First-principles data

## gas-phase ligand exchange Ru(C2H5)Cp(CO)2 + AlH3 → RuHCp(CO)2 + AlH2(C2H5)
PBE0-D3(BJ)//ωB97X-D3(BJ) results
remark: not checked against measurements
ΔH_rxn at 298 K: -60.9 kJ/mol